DFT results

Compound; Space group; Functional; Enthalpy of formation [eV per atom]; lab value
tetragonal Nd2O2Te; I4/mmm, tetragonal; r²SCAN+rVV10; -3.22; -
AlB2-type ScB2; P6/mmm, hexagonal; DFT (PBE); -0.84; formation enthalpy = -63.3 kcal/mol, or -0.915 eV/atom (298 K)
orthorhombic Ba2ScRh3 intermetallic; Immm, orthorhombic; DFT (r2SCAN); -0.35; -
Li3OCl; P4/nmm; optB86b-vdW; -1.84; -
hexagonal lanthanum yttrium copper silicide LaY2Cu3Si3; P-6m2, hexagonal; DFT (r2SCAN); -0.71; -
cubic La3Al intermetallic; Pm-3m, cubic; r²SCAN+rVV10; -0.23; -
orthorhombic barium yttrium tin sulfide BaYSnS; Cmcm, orthorhombic; DFT (r2SCAN); -1.61; -
Na2ThAs2; P-3m1; DFT (r2SCAN); -1.05; -
cubic YbScAu2 intermetallic; Fm-3m, cubic; r²SCAN+rVV10; -0.84; -
hexagonal lanthanum ruthenium silicide LaRu3Si2; P6/mmm, hexagonal; DFT (PBE); -0.63; -
211 MAX phase Ta2AlC; -; DFT (r2SCAN); -0.59; -
cubic LuRhBi intermetallic; F-43m, cubic; r²SCAN+rVV10; -0.80; -
cubic sodium tungsten molybdenum oxide Na16W5Mo3O32; P-43m, cubic; DFT (r2SCAN); -2.30; -
tetragonal CaCr4Al8 intermetallic; I4/mmm, tetragonal; DFT (r2SCAN); -0.25; -
trigonal Sc2TeO6; P321, trigonal; DFT (r2SCAN); -2.72; -
triclinic KTeO2F; P1, triclinic; DFT (r2SCAN); -1.74; -
monoclinic RuAsSe; P21/c, monoclinic; DFT (r2SCAN); -0.55; -
rhombohedral lutetium scandium nitride LuScN2; R-3m, rhombohedral; DFT (r2SCAN); -2.10; -
tetragonal Ca2Cu intermetallic; I4/mmm, tetragonal; DFT (r2SCAN); -0.01; -
rhombohedral lithium bismuth magnesium chloride LiBiMgCl6; R3, rhombohedral; r²SCAN+rVV10; -1.75; -
Pt3P2; P6/mmm; DFT (r2SCAN); -0.13; -
tetragonal praseodymium nickel arsenide PrNiAs2; P4/nmm, tetragonal; DFT (r2SCAN); -0.97; -
tetragonal Pb4OF6; P42/nmc, tetragonal; DFT (r2SCAN); -2.25; -
monoclinic lithium gold oxide LiAuO2; C2/m, monoclinic; DFT (r2SCAN); -0.94; -
orthorhombic Li2SiO3; Cmc21, orthorhombic; DFT (PBEsol); -2.59; formation enthalpy = -390 kcal/mol (298 K)
hexagonal calcium technetium cobalt phosphide CaTc3Co3P4; P-6m2, hexagonal; DFT (r2SCAN); -0.66; -
orthorhombic La3BiO4I4; Pmm2, orthorhombic; DFT (r2SCAN); -2.57; -
KBi2Te4; R-3m; DFT (r2SCAN); -0.42; -
C40 TaSi2; P6222; DFT (PBE); -0.48; formation enthalpy = -0.403 eV/atom (298 K)
tetragonal Ca2MgH2O2; I4/mmm, tetragonal; r²SCAN+rVV10; -1.96; -
tetragonal copper zinc oxide Cu2ZnO4; I41/amd, tetragonal; DFT (r2SCAN); -0.90; -
hexagonal sodium hafnium phosphide NaHf4P5; P63/mmc, hexagonal; DFT (r2SCAN); -1.22; -